Formula & Case & Functional & Remark & ΔBE(Hf 4f7/2) vs. the substrate peak [eV] & Initial-state component of the Hf 4f7/2 binding energy shift with respect to the substrate line [eV] & Final-state component of the Hf 4f7/2 CLS (referenced to the substrate line) [eV] \\
\hline
bare monoclinic HfO2(-111) & surface Hf atom (bonded to 7 O; 1.4 Å below the surface's top heavy atom; one of 3 alike) & r²SCAN ΔSCF on r²SCAN+rVV10 geometries & its lab check passed, but had no case like this; less sure for a transition metal in a compound & -0.23 & -0.37 & 0.14 \\